Computed values

Calculations on the calcium cadmium oxide CaCd₃O₄ (space group Pm3̄m, No. 221) with r2SCAN+D3(BJ) yield an enthalpy of mixing ΔH_mix from the Fm3̄m end members CaO and CdO of -10.84 meV per atom.